DFT results

| Compound | Symmetry | Method | Remark | Highest Γ-point phonon frequency [1/cm] |
|---|---|---|---|---|
| GeSeSnTe | R3m | PET-MAD-S 1.6 (machine-learned potential) | without LO-TO splitting | 177 |
| CuFe | P4/mmm | EAM (force field) | without LO-TO splitting | 267 |